Computed values

We ran PBEsol on Si with 1 Ge and 1 P added and 3 host atom(s) removed (charge state −2, configuration 274314) and found that its energy relative to the initial configuration is -0.28 eV.